Calculated properties

| Crystal | Functional | Remark | N_i migration barrier, [310] direction [eV] | N_i migration barrier, [-130] direction [eV] |
|---|---|---|---|---|
| N diffusion along the Σ5 (001) twist grain boundary in bcc Mo | r2SCAN | this method missed its lab check | 1.77 | 1.77 |